Relaxed structures from a DFT study of interstitial Si at the C core of the basal 90° Shockley partial in SiC (P63mc)

They can include metastable forms and reference structures, such as a clean host or a free molecule. Learned potentials proposed many of the starting structures, and made any amorphous part.

The defect in the dipole's cell (C448Si449, charge +1, net moment 1 μB), relaxed in r2SCAN:
897
Lattice="19.5304 -20.1947 -1.4829 17.7455 20.1947 1.5496 0 0 12.3107" pbc="T T T"
C 6.917 -2.987 -0.059
Si 5.193 -2.325 -0.067
C 19.091 -17.978 -0.006
Si 20.894 -17.357 0.006
C 20.992 -15.467 0.012
C 15.693 -15.42 -0.005
Si 22.789 -14.851 0.02
Si 17.466 -14.801 0.005
C 17.506 -12.908 0.02
C 22.828 -12.946 0.033
Si 15.743 -12.269 0.017
Si 21.052 -12.3 0.03
Si 26.404 -12.333 0.048
C 10.435 -10.392 0.018
C 15.743 -10.389 0.029
C 21.063 -10.405 0.042
Si 13.97 -9.763 0.026
Si 19.282 -9.766 0.039
C 8.649 -7.919 0.003
C 13.947 -7.882 0.036
Si 10.418 -7.31 0.022
Si 15.707 -7.252 0.045
C 10.4 -5.444 0.031
C 31.797 -5.322 0.033
Si 6.897 -4.853 -0.021
Si 12.139 -4.776 0.048
Si 28.174 -4.582 0.037
C 33.704 -2.817 0.009
C 28.164 -2.607 0.003
Si 31.94 -2.151 -0.012
C 26.407 -10.416 0.053
Si 24.627 -9.765 0.052
C 19.261 -7.87 0.051
C 24.62 -7.847 0.063
C 29.97 -7.832 0.052
Si 21.033 -7.24 0.06
Si 26.401 -7.189 0.065
C 15.657 -5.368 0.062
C 20.981 -5.348 0.076
C 26.384 -5.267 0.078
Si 17.408 -4.727 0.071
Si 22.749 -4.701 0.087
C 12.078 -2.885 0.067
C 17.303 -2.834 0.089
C 22.638 -2.806 0.115
Si 10.318 -2.294 0.06
Si 15.512 -2.213 0.088
Si 20.816 -2.19 0.104
Si 26.23 -2.079 0.129
C 10.156 -0.398 0.105
C 15.313 -0.326 0.111
C 20.607 -0.305 0.122
Si 13.503 0.293 0.13
Si 18.809 0.324 0.104
Si 24.064 0.37 0.186
C 25.853 -0.221 0.297
C 29.605 -0.195 1.307
C 7.689 -0.579 1.372
Si 4.649 0.262 1.441
Si 31.39 0.389 1.435
Si 18.237 -17.332 1.532
C 18.333 -15.443 1.544
Si 14.837 -14.768 1.535
Si 13.098 -12.256 1.55
Si 7.768 -7.327 1.541
C 7.767 -5.464 1.527
C 4.366 -2.902 1.507
C 30.979 -2.762 1.538
Si 7.759 -2.399 1.495
Si 2.641 -2.237 1.5
Si 34.624 -2.191 1.549
Si 29.195 -2.052 1.504
C 2.823 -0.339 1.476
C 34.819 -0.296 1.52
C 4.964 2.142 1.47
C 31.583 2.279 1.506
Si 6.839 2.727 1.476
Si 33.355 2.886 1.525
Si 28.172 3.031 1.526
C 6.854 4.642 1.503
C 28.189 4.88 1.541
Si 29.956 5.464 1.541
C 8.655 7.21 1.55
C 12.216 9.779 1.549
Si 10.437 10.434 1.543
C 15.789 12.305 1.536
C 21.092 12.277 1.543
Si 17.569 12.919 1.536
Si 22.862 12.879 1.547
Si 12.235 12.971 1.531
C 17.609 14.81 1.523
C 22.877 14.751 1.531
Si 19.391 15.422 1.529
Si 14.076 15.479 1.514
C 19.476 17.316 1.521
Si 17.736 17.975 1.509
Si 20.117 -14.821 1.553
C 25.505 -12.969 1.582
C 14.863 -12.884 1.552
C 20.161 -12.924 1.567
Si 18.391 -12.285 1.562
Si 23.726 -12.316 1.577
C 13.092 -10.387 1.56
C 18.397 -10.398 1.574
C 23.735 -10.41 1.587
Si 11.318 -9.779 1.557
Si 16.622 -9.761 1.571
Si 21.952 -9.768 1.585
Si 27.297 -9.761 1.596
C 11.301 -7.91 1.559
C 16.597 -7.872 1.582
C 21.936 -7.864 1.597
C 27.296 -7.833 1.601
Si 13.058 -7.273 1.572
Si 18.363 -7.245 1.591
Si 23.713 -7.222 1.604
Si 29.076 -7.179 1.59
C 13.018 -5.395 1.586
C 18.309 -5.357 1.607
C 23.673 -5.322 1.621
C 29.085 -5.244 1.578
Si 9.525 -4.843 1.564
Si 14.761 -4.741 1.6
Si 20.069 -4.719 1.617
Si 25.45 -4.653 1.627
Si 30.91 -4.664 1.569
C 9.51 -2.97 1.584
C 14.662 -2.847 1.619
C 19.956 -2.825 1.638
Si 12.876 -2.243 1.625
Si 18.153 -2.201 1.63
C 17.96 -0.315 1.642
Si 16.155 0.314 1.643
Si 36.603 0.327 1.555
C 10.567 2.125 1.62
C 15.982 2.207 1.618
C 21.276 2.231 1.63
C 26.439 2.397 1.633
Si 12.366 2.789 1.616
Si 17.741 2.842 1.617
Si 23.009 2.881 1.636
C 12.28 4.686 1.583
C 17.647 4.73 1.597
C 22.943 4.767 1.604
Si 8.661 5.284 1.554
Si 14.062 5.342 1.587
Si 19.409 5.368 1.598
Si 24.682 5.442 1.592
C 14.016 7.246 1.569
C 19.359 7.26 1.579
C 24.659 7.313 1.575
C 29.962 7.335 1.558
Si 12.228 7.871 1.564
Si 17.578 7.88 1.574
Si 22.885 7.902 1.577
Si 28.189 7.941 1.56
C 17.557 9.769 1.558
C 22.866 9.776 1.563
Si 15.781 10.406 1.551
Si 21.093 10.394 1.559
Si 26.405 10.405 1.563
C 25.36 -2.752 1.664
Si 23.502 -2.161 1.659
C 12.611 -0.361 1.689
C 23.241 -0.281 1.711
Si 10.749 0.23 1.741
Si 21.448 0.338 1.664
Si 26.629 0.55 1.879
Si 28.824 0.557 2.81
Si 7.256 0.223 2.921
C 6.95 -3.005 3.046
Si 5.265 -2.276 3.04
C 5.443 -0.376 3.009
C 32.203 -0.262 2.991
Si 2.011 0.305 3.026
Si 33.993 0.35 3.047
C 7.673 2.094 3.029
C 2.24 2.195 3.021
C 29.011 2.403 3.044
Si 4.068 2.8 3.024
C 4.145 4.696 3.038
Si 5.951 5.309 3.049
C 16.845 17.349 3.049
C 19.097 -17.975 3.069
Si 20.901 -17.355 3.079
C 20.994 -15.464 3.091
C 15.692 -15.418 3.072
Si 17.466 -14.799 3.083
Si 22.792 -14.849 3.101
C 17.506 -12.907 3.098
C 22.829 -12.944 3.115
Si 15.743 -12.269 3.094
Si 21.053 -12.299 3.109
Si 26.403 -12.334 3.13
C 10.436 -10.394 3.094
C 15.742 -10.389 3.106
C 21.063 -10.405 3.12
C 26.406 -10.416 3.133
Si 13.969 -9.764 3.102
Si 19.282 -9.766 3.116
Si 24.627 -9.765 3.13
C 8.649 -7.929 3.083
C 13.945 -7.884 3.11
C 19.26 -7.87 3.128
C 24.62 -7.847 3.141
C 29.97 -7.832 3.13
Si 10.417 -7.321 3.095
Si 15.705 -7.252 3.121
Si 21.032 -7.24 3.137
Si 26.4 -7.19 3.143
C 10.398 -5.46 3.102
C 15.654 -5.368 3.135
C 31.796 -5.322 3.111
Si 6.907 -4.861 3.068
Si 12.136 -4.791 3.128
Si 17.406 -4.727 3.146
Si 28.174 -4.583 3.115
C 33.701 -2.817 3.088
C 28.163 -2.608 3.08
Si 31.938 -2.151 3.066
C 34.196 2.241 3.065
Si 9.569 2.681 3.126
Si 30.767 2.953 3.05
C 9.55 4.617 3.106
C 14.971 4.715 3.129
C 20.304 4.741 3.14
C 25.561 4.842 3.133
C 30.818 4.827 3.076
Si 11.35 5.298 3.115
Si 16.744 5.357 3.131
Si 22.055 5.387 3.139
Si 27.313 5.48 3.09
C 11.329 7.219 3.1
C 16.693 7.254 3.114
C 22.014 7.274 3.119
C 27.307 7.342 3.097
Si 9.548 7.861 3.09
Si 14.906 7.876 3.107
Si 20.237 7.884 3.115
Si 25.534 7.928 3.11
C 9.545 9.78 3.082
C 14.89 9.773 3.092
C 20.214 9.767 3.1
C 25.521 9.791 3.103
Si 13.112 10.417 3.086
Si 18.443 10.399 3.094
Si 23.746 10.395 3.101
C 13.12 12.326 3.073
C 18.448 12.292 3.078
C 23.741 12.269 3.088
Si 14.909 12.939 3.072
Si 20.222 12.904 3.081
C 14.951 14.834 3.057
C 20.258 14.79 3.068
Si 22.033 15.397 3.071
Si 16.746 15.453 3.061
C 20.981 -5.348 3.153
C 26.384 -5.268 3.156
Si 22.749 -4.701 3.164
C 12.068 -2.904 3.154
C 17.298 -2.834 3.163
C 22.638 -2.806 3.192
Si 10.294 -2.364 3.177
Si 15.504 -2.213 3.16
Si 20.817 -2.19 3.179
Si 26.23 -2.079 3.206
C 15.294 -0.326 3.18
C 20.611 -0.305 3.196
Si 13.467 0.286 3.207
Si 18.815 0.324 3.175
C 13.293 2.179 3.157
C 18.643 2.217 3.157
C 23.885 2.262 3.181
Si 15.066 2.825 3.151
Si 20.39 2.855 3.163
Si 25.583 2.979 3.17
Si 24.065 0.37 3.264
C 9.871 -0.535 3.422
C 25.854 -0.221 3.375
C 8.247 -0.55 4.228
C 29.6 -0.194 4.385
Si 7.867 -2.385 4.536
Si 31.383 0.391 4.511
Si 18.236 -17.331 4.604
C 18.333 -15.442 4.62
Si 14.837 -14.768 4.613
Si 20.117 -14.82 4.63
C 14.864 -12.885 4.63
C 20.161 -12.923 4.645
Si 13.099 -12.257 4.628
Si 18.391 -12.285 4.64
C 13.093 -10.388 4.638
Si 11.318 -9.783 4.634
Si 16.622 -9.762 4.648
C 11.302 -7.916 4.637
Si 7.767 -7.339 4.622
Si 13.059 -7.281 4.649
C 7.773 -5.484 4.61
Si 30.908 -4.664 4.646
C 4.39 -2.889 4.584
C 30.976 -2.762 4.615
Si 2.663 -2.23 4.577
Si 34.631 -2.19 4.62
Si 29.193 -2.052 4.582
C 2.86 -0.333 4.567
C 34.839 -0.294 4.586
Si 4.674 0.28 4.568
Si 36.636 0.328 4.61
C 4.937 2.166 4.571
C 31.581 2.28 4.583
Si 6.786 2.768 4.565
Si 33.353 2.888 4.602
Si 28.172 3.031 4.604
C 6.838 4.666 4.595
C 28.189 4.88 4.619
Si 8.65 5.282 4.632
Si 29.956 5.464 4.619
C 8.654 7.21 4.628
C 14.013 7.243 4.646
C 29.963 7.335 4.636
Si 12.224 7.866 4.637
Si 17.579 7.881 4.65
Si 28.19 7.94 4.637
C 12.215 9.776 4.625
C 17.558 9.77 4.635
C 22.865 9.773 4.641
Si 10.436 10.433 4.62
Si 15.783 10.407 4.628
Si 21.094 10.394 4.637
Si 26.405 10.399 4.641
C 15.793 12.307 4.613
C 21.094 12.278 4.621
Si 17.574 12.924 4.614
Si 22.864 12.881 4.625
Si 12.235 12.971 4.609
C 17.619 14.815 4.601
C 22.884 14.753 4.612
Si 19.404 15.437 4.604
Si 14.075 15.48 4.592
C 19.504 17.334 4.592
Si 17.762 17.984 4.581
C 17.95 19.881 4.563
C 25.506 -12.973 4.67
Si 23.727 -12.317 4.659
C 18.397 -10.398 4.652
C 23.735 -10.411 4.667
Si 21.952 -9.769 4.663
Si 27.297 -9.761 4.674
C 16.597 -7.872 4.658
C 21.936 -7.864 4.674
C 27.296 -7.833 4.679
Si 18.363 -7.246 4.668
Si 23.713 -7.222 4.682
Si 29.076 -7.179 4.668
C 13.023 -5.407 4.662
C 18.309 -5.358 4.682
C 23.673 -5.322 4.698
C 29.084 -5.244 4.656
Si 9.537 -4.894 4.657
Si 14.763 -4.745 4.676
Si 20.069 -4.72 4.694
Si 25.449 -4.653 4.705
C 9.55 -3.062 4.7
C 14.668 -2.852 4.694
C 19.958 -2.826 4.713
C 25.36 -2.752 4.741
Si 12.883 -2.251 4.7
Si 18.156 -2.202 4.701
Si 23.502 -2.161 4.736
C 17.971 -0.316 4.707
Si 16.172 0.314 4.699
Si 21.449 0.338 4.741
C 10.55 2.092 4.684
C 15.988 2.207 4.686
C 21.276 2.23 4.707
C 26.439 2.397 4.712
Si 12.351 2.778 4.681
Si 17.745 2.843 4.69
Si 23.01 2.881 4.713
C 12.271 4.677 4.658
C 17.649 4.731 4.672
C 22.943 4.767 4.682
Si 14.056 5.338 4.661
Si 19.41 5.369 4.674
Si 24.682 5.441 4.67
C 19.36 7.261 4.656
C 24.659 7.313 4.652
Si 22.885 7.901 4.655
C 12.612 -0.365 4.761
C 23.241 -0.281 4.788
Si 10.729 0.192 4.866
Si 26.628 0.55 4.959
Si 7.512 0.217 5.904
Si 28.823 0.557 5.89
C 19.09 -17.976 6.143
C 15.692 -15.42 6.15
Si 6.927 -4.84 6.136
C 6.999 -2.96 6.099
Si 5.306 -2.264 6.104
Si 31.938 -2.151 6.14
C 5.606 -0.372 6.075
C 32.203 -0.262 6.061
Si 2.008 0.308 6.089
Si 33.993 0.351 6.11
C 7.725 2.099 6.075
C 2.24 2.198 6.105
C 34.196 2.241 6.139
C 29.011 2.403 6.122
Si 4.069 2.804 6.112
Si 30.767 2.953 6.128
C 4.145 4.698 6.129
Si 5.954 5.303 6.143
C 13.121 12.326 6.149
Si 14.911 12.941 6.148
C 14.954 14.836 6.133
C 20.267 14.798 6.144
Si 22.044 15.411 6.147
Si 16.75 15.456 6.134
C 16.852 17.353 6.118
Si 20.893 -17.354 6.151
C 20.991 -15.465 6.171
Si 22.788 -14.851 6.181
Si 17.466 -14.801 6.16
C 17.506 -12.908 6.176
C 22.828 -12.947 6.196
Si 15.743 -12.27 6.172
Si 21.052 -12.3 6.188
Si 26.405 -12.334 6.21
C 10.438 -10.394 6.173
C 15.743 -10.39 6.184
C 21.063 -10.405 6.198
C 26.407 -10.416 6.212
Si 13.97 -9.766 6.18
Si 19.282 -9.767 6.194
Si 24.627 -9.765 6.209
C 8.651 -7.932 6.165
C 13.946 -7.886 6.19
C 19.26 -7.87 6.206
C 24.62 -7.847 6.219
C 29.97 -7.832 6.207
Si 10.423 -7.334 6.182
Si 15.706 -7.254 6.198
Si 21.032 -7.24 6.215
Si 26.401 -7.189 6.221
C 10.413 -5.483 6.196
C 15.658 -5.371 6.212
C 20.981 -5.348 6.23
C 26.383 -5.267 6.234
C 31.796 -5.322 6.187
Si 12.152 -4.808 6.209
Si 17.41 -4.729 6.222
Si 22.749 -4.701 6.242
Si 28.174 -4.582 6.192
C 12.109 -2.929 6.237
C 17.309 -2.837 6.237
C 33.7 -2.817 6.159
C 28.162 -2.607 6.158
Si 15.522 -2.216 6.23
C 15.343 -0.328 6.233
Si 13.546 0.291 6.236
Si 18.815 0.323 6.25
C 13.314 2.184 6.213
C 18.642 2.216 6.233
Si 9.605 2.704 6.185
Si 15.079 2.831 6.217
Si 20.389 2.854 6.24
Si 25.582 2.979 6.248
C 9.563 4.629 6.18
C 14.978 4.72 6.202
C 20.304 4.741 6.217
C 25.561 4.842 6.211
C 30.818 4.827 6.154
Si 11.358 5.306 6.189
Si 16.748 5.361 6.205
Si 22.055 5.387 6.216
Si 27.313 5.48 6.168
C 11.332 7.224 6.178
C 16.695 7.256 6.19
C 22.015 7.273 6.197
C 27.308 7.342 6.175
Si 9.549 7.861 6.166
Si 14.908 7.878 6.181
Si 20.238 7.885 6.193
Si 25.534 7.926 6.188
C 9.545 9.781 6.159
C 14.891 9.774 6.167
C 20.215 9.768 6.178
C 25.521 9.789 6.182
Si 13.112 10.417 6.161
Si 18.444 10.401 6.171
Si 23.745 10.392 6.179
C 18.452 12.295 6.155
C 23.74 12.265 6.166
Si 20.226 12.91 6.157
C 22.638 -2.806 6.269
Si 10.35 -2.404 6.258
Si 20.817 -2.191 6.256
Si 26.229 -2.079 6.284
C 20.611 -0.306 6.273
Si 24.063 0.369 6.342
C 23.884 2.262 6.259
C 10 -0.571 6.513
C 25.852 -0.222 6.453
C 8.47 -0.542 7.252
C 29.604 -0.194 7.463
C 4.382 -2.893 7.633
Si 7.898 -2.358 7.607
Si 2.654 -2.234 7.635
C 2.862 -0.338 7.614
Si 4.715 0.268 7.635
Si 31.389 0.389 7.588
Si 6.86 2.697 7.648
C 17.948 19.882 7.631
Si 18.234 -17.337 7.682
C 18.331 -15.446 7.699
Si 14.838 -14.769 7.691
Si 20.114 -14.822 7.709
C 25.508 -12.986 7.745
C 14.864 -12.886 7.708
C 20.159 -12.925 7.723
Si 13.099 -12.258 7.706
Si 18.39 -12.286 7.718
Si 23.728 -12.321 7.736
C 13.095 -10.389 7.717
C 18.397 -10.398 7.73
C 23.737 -10.413 7.744
Si 11.32 -9.785 7.716
Si 16.622 -9.762 7.726
Si 21.953 -9.77 7.74
C 11.306 -7.919 7.723
C 16.597 -7.873 7.737
Si 7.768 -7.33 7.698
Si 13.063 -7.282 7.732
Si 18.363 -7.246 7.746
Si 29.077 -7.178 7.745
C 7.776 -5.467 7.686
C 13.032 -5.408 7.748
C 29.084 -5.244 7.733
Si 9.546 -4.891 7.739
Si 30.909 -4.664 7.723
C 30.978 -2.762 7.692
Si 34.623 -2.191 7.691
Si 29.194 -2.052 7.659
C 34.819 -0.296 7.651
Si 36.603 0.329 7.663
C 4.981 2.143 7.653
C 10.623 2.119 7.725
C 31.582 2.279 7.66
Si 12.399 2.806 7.742
Si 33.354 2.886 7.678
Si 28.172 3.031 7.682
C 6.863 4.624 7.683
C 12.294 4.698 7.732
C 17.65 4.731 7.749
C 28.189 4.88 7.697
Si 8.664 5.285 7.707
Si 14.072 5.35 7.736
Si 24.682 5.441 7.748
Si 29.956 5.463 7.697
C 8.656 7.21 7.705
C 14.021 7.251 7.723
C 19.361 7.261 7.734
C 24.659 7.313 7.731
C 29.963 7.334 7.714
Si 12.231 7.874 7.712
Si 17.581 7.883 7.727
Si 22.885 7.901 7.733
Si 28.191 7.939 7.716
C 12.217 9.781 7.701
C 17.559 9.772 7.711
C 22.866 9.773 7.72
Si 10.437 10.434 7.697
Si 15.783 10.408 7.704
Si 21.096 10.397 7.714
Si 26.405 10.397 7.721
C 15.793 12.307 7.689
C 21.099 12.283 7.698
Si 17.575 12.924 7.69
Si 22.87 12.888 7.7
Si 12.235 12.971 7.685
C 17.619 14.815 7.675
C 22.899 14.766 7.686
Si 19.403 15.437 7.675
Si 14.075 15.48 7.667
C 19.502 17.333 7.657
Si 17.761 17.984 7.65
Si 27.299 -9.76 7.752
C 21.937 -7.865 7.752
C 27.297 -7.832 7.757
Si 23.713 -7.222 7.76
C 18.31 -5.359 7.761
C 23.673 -5.322 7.776
Si 14.774 -4.749 7.755
Si 20.07 -4.72 7.772
Si 25.449 -4.653 7.783
C 9.565 -3.061 7.779
C 14.698 -2.859 7.772
C 19.96 -2.826 7.791
C 25.359 -2.752 7.819
Si 12.93 -2.255 7.768
Si 18.16 -2.204 7.78
Si 23.501 -2.161 7.815
C 12.782 -0.363 7.781
C 17.975 -0.317 7.787
Si 11.015 0.225 7.822
Si 16.181 0.314 7.777
Si 21.445 0.337 7.82
C 15.989 2.208 7.762
C 21.274 2.23 7.786
C 26.439 2.396 7.789
Si 17.746 2.843 7.767
Si 23.008 2.88 7.791
C 22.943 4.766 7.76
Si 19.411 5.369 7.751
C 23.239 -0.281 7.866
Si 26.628 0.55 8.035
Si 8.536 0.2 9.03
Si 28.825 0.556 8.967
C 32.206 -0.263 9.141
Si 1.91 0.297 9.105
C 19.092 -17.984 9.222
Si 20.891 -17.362 9.231
C 20.991 -15.471 9.245
C 15.692 -15.421 9.228
Si 17.465 -14.802 9.238
Si 15.743 -12.27 9.25
C 8.652 -7.925 9.24
Si 6.914 -4.82 9.202
C 6.957 -2.913 9.16
C 33.703 -2.817 9.238
C 28.163 -2.607 9.236
Si 5.203 -2.316 9.198
Si 31.939 -2.151 9.219
Si 33.996 0.348 9.19
C 7.905 2.052 9.161
C 2.235 2.18 9.175
C 34.196 2.238 9.217
C 29.012 2.403 9.2
Si 4.077 2.787 9.165
Si 30.768 2.952 9.206
C 4.148 4.68 9.205
C 30.818 4.826 9.232
Si 5.961 5.283 9.21
Si 27.313 5.48 9.246
Si 9.553 7.863 9.242
C 9.547 9.781 9.237
C 14.892 9.777 9.245
Si 13.113 10.419 9.239
Si 18.444 10.401 9.248
C 13.121 12.327 9.226
C 18.451 12.294 9.233
C 23.742 12.269 9.243
Si 14.91 12.94 9.225
Si 20.226 12.908 9.233
C 14.951 14.834 9.209
C 20.265 14.794 9.216
Si 22.041 15.406 9.213
Si 16.745 15.453 9.207
C 16.843 17.349 9.184
Si 22.787 -14.855 9.254
C 17.506 -12.909 9.254
C 22.826 -12.95 9.269
Si 21.052 -12.301 9.264
Si 26.405 -12.334 9.283
C 10.437 -10.394 9.253
C 15.743 -10.39 9.262
C 21.063 -10.406 9.276
C 26.408 -10.417 9.287
Si 13.971 -9.765 9.26
Si 19.282 -9.767 9.272
Si 24.628 -9.765 9.285
C 13.948 -7.885 9.271
C 19.26 -7.87 9.284
C 24.621 -7.847 9.296
C 29.97 -7.832 9.285
Si 10.425 -7.325 9.263
Si 15.708 -7.254 9.279
Si 21.033 -7.24 9.293
Si 26.401 -7.189 9.299
C 10.416 -5.468 9.278
C 15.661 -5.371 9.294
C 20.98 -5.348 9.309
C 26.384 -5.267 9.311
C 31.796 -5.322 9.265
Si 12.151 -4.788 9.284
Si 17.413 -4.729 9.303
Si 22.748 -4.701 9.32
Si 28.174 -4.582 9.27
C 12.111 -2.899 9.305
C 17.314 -2.837 9.319
C 22.637 -2.806 9.348
Si 10.36 -2.313 9.292
Si 15.53 -2.216 9.314
Si 20.816 -2.191 9.336
C 5.208 -0.43 9.287
C 10.267 -0.409 9.347
C 15.357 -0.328 9.324
Si 13.573 0.296 9.328
Si 18.81 0.323 9.334
C 13.322 2.19 9.295
C 18.639 2.216 9.314
C 23.884 2.262 9.337
Si 9.713 2.768 9.255
Si 15.086 2.834 9.298
Si 20.387 2.854 9.319
Si 25.582 2.979 9.326
C 9.601 4.662 9.252
C 14.983 4.724 9.281
C 20.303 4.741 9.296
C 25.561 4.842 9.288
Si 11.388 5.33 9.266
Si 16.752 5.362 9.283
Si 22.054 5.387 9.295
C 11.343 7.238 9.255
C 16.697 7.258 9.267
C 22.014 7.274 9.275
C 27.308 7.343 9.253
Si 14.912 7.882 9.26
Si 20.238 7.886 9.27
Si 25.533 7.926 9.267
C 20.216 9.769 9.255
C 25.521 9.789 9.262
Si 23.746 10.395 9.256
Si 26.229 -2.079 9.362
C 20.607 -0.306 9.354
Si 24.063 0.37 9.42
C 25.852 -0.221 9.531
C 29.606 -0.195 10.541
C 7.905 -0.537 10.631
C 4.317 -2.943 10.721
Si 7.808 -2.403 10.732
Si 2.578 -2.291 10.722
Si 29.195 -2.052 10.737
C 2.525 -0.396 10.707
C 34.826 -0.298 10.738
Si 6.281 0.002 10.676
Si 4.148 0.263 10.705
Si 31.39 0.389 10.667
C 4.939 2.063 10.717
C 31.582 2.278 10.738
Si 6.968 2.688 10.723
C 6.869 4.603 10.747
Si 19.393 15.424 10.746
Si 14.076 15.479 10.745
C 19.48 17.318 10.716
Si 17.739 17.976 10.716
C 17.886 19.875 10.677
Si 18.236 -17.338 10.763
C 18.332 -15.447 10.776
Si 14.837 -14.769 10.769
Si 20.115 -14.823 10.785
C 25.507 -12.982 10.812
C 14.863 -12.885 10.786
C 20.16 -12.926 10.799
Si 13.099 -12.257 10.783
Si 18.391 -12.286 10.795
Si 23.727 -12.32 10.809
C 13.094 -10.388 10.795
C 18.398 -10.398 10.807
C 23.736 -10.413 10.82
Si 11.319 -9.781 10.794
Si 16.622 -9.762 10.804
Si 21.953 -9.769 10.818
Si 27.298 -9.76 10.829
C 11.305 -7.913 10.801
C 16.598 -7.872 10.816
C 21.937 -7.865 10.83
C 27.297 -7.832 10.834
Si 7.769 -7.318 10.77
Si 13.061 -7.274 10.81
Si 18.364 -7.246 10.825
Si 23.713 -7.222 10.837
Si 29.077 -7.178 10.823
C 7.773 -5.447 10.754
C 13.026 -5.396 10.825
C 18.31 -5.358 10.841
C 29.085 -5.244 10.811
Si 9.538 -4.843 10.799
Si 14.771 -4.744 10.834
Si 30.91 -4.664 10.801
C 9.538 -2.971 10.816
C 30.98 -2.762 10.771
Si 12.918 -2.241 10.85
Si 34.625 -2.192 10.774
Si 36.613 0.321 10.76
C 10.638 2.156 10.823
C 15.983 2.208 10.849
Si 12.41 2.816 10.832
Si 17.743 2.842 10.849
Si 33.354 2.884 10.757
Si 28.173 3.031 10.759
C 12.303 4.707 10.812
C 17.649 4.731 10.829
C 22.942 4.766 10.838
C 28.189 4.88 10.775
Si 8.681 5.287 10.784
Si 14.078 5.354 10.816
Si 19.41 5.369 10.83
Si 24.681 5.441 10.826
Si 29.956 5.463 10.775
C 8.656 7.209 10.781
C 14.024 7.254 10.801
C 19.36 7.261 10.811
C 24.658 7.313 10.809
C 29.963 7.334 10.792
Si 12.235 7.879 10.793
Si 17.58 7.882 10.805
Si 22.885 7.902 10.811
Si 28.19 7.94 10.794
C 12.219 9.784 10.78
C 17.557 9.77 10.789
C 22.866 9.776 10.798
Si 10.438 10.435 10.775
Si 15.782 10.407 10.783
Si 21.095 10.397 10.792
Si 26.406 10.402 10.798
C 15.79 12.306 10.767
C 21.097 12.283 10.776
Si 17.57 12.92 10.768
Si 22.87 12.889 10.776
Si 12.235 12.971 10.763
C 17.611 14.811 10.751
C 22.891 14.769 10.761
C 23.673 -5.322 10.854
Si 20.07 -4.719 10.851
Si 25.449 -4.653 10.86
C 14.688 -2.852 10.851
C 19.958 -2.826 10.872
C 25.359 -2.752 10.897
Si 18.157 -2.203 10.864
Si 23.501 -2.161 10.893
C 12.752 -0.352 10.874
C 17.967 -0.316 10.876
C 23.239 -0.281 10.944
Si 10.979 0.266 10.886
Si 16.168 0.314 10.874
Si 21.445 0.338 10.899
C 21.274 2.23 10.864
C 26.439 2.396 10.867
Si 23.008 2.88 10.869
Si 26.629 0.55 11.112
Si 28.825 0.556 12.044
C 5.213 -0.435 12.107
C 32.208 -0.263 12.221
Si 8.401 0.216 12.257
Si 1.89 0.298 12.301
Si 33.998 0.347 12.275
C 7.892 2.086 12.275
C 2.23 2.181 12.252
C 34.197 2.237 12.296
C 29.012 2.403 12.278
Si 4.07 2.79 12.273
Si 9.691 2.774 12.347
Si 30.768 2.952 12.284
C 4.146 4.683 12.268
C 9.597 4.667 12.335
C 30.818 4.826 12.31
Si 5.958 5.29 12.284
Si 11.383 5.329 12.346
Si 27.313 5.48 12.323
C 11.342 7.237 12.332
C 16.695 7.256 12.346
C 27.307 7.343 12.331
Si 9.553 7.862 12.323
Si 14.91 7.88 12.341
Si 20.237 7.885 12.348
Si 25.533 7.928 12.344
C 9.546 9.78 12.314
C 14.891 9.775 12.325
C 20.214 9.768 12.332
C 25.521 9.792 12.338
Si 13.113 10.418 12.319
Si 18.441 10.397 12.327
Si 23.747 10.398 12.333
C 13.12 12.327 12.305
C 18.444 12.289 12.31
C 23.743 12.275 12.32
Si 14.909 12.94 12.304
Si 20.216 12.9 12.312
C 14.952 14.835 12.288
C 20.244 14.782 12.296
Si 22.016 15.377 12.296
Si 16.747 15.452 12.288
C 16.847 17.351 12.27
C 13.302 2.187 12.393
C 18.639 2.217 12.393
C 23.884 2.262 12.414
Si 15.074 2.829 12.387
Si 20.387 2.854 12.397
Si 25.583 2.979 12.403
C 14.977 4.72 12.363
C 20.303 4.741 12.374
C 25.561 4.842 12.366
Si 16.747 5.36 12.364
Si 22.054 5.387 12.372
C 22.014 7.274 12.352
C 17.874 19.874 13.816
